First-principles data

A surface Ti atom (bonded to 5 O, and to O of the adsorbate; 1.5 Å below the adsorbate-free surface's top heavy atom) beside the adsorbed product of the step O-H* + Ti(OMe)4 → O-Ti(OMe)3* + MeOH on hydroxylated anatase TiO2(001), with 4.7 terminal OH per nm² (coverage 0.78 per nm²) was studied in r2SCAN+rVV10 (remark: the real surface's full reconstruction is left out; the product may have lower forms), where its minimum bond distance r_min(Ti–O) equals 1.91 Å, its longest Ti–O bond equals 2.01 Å and its Ti–O(ads) bond length equals 2.01 Å.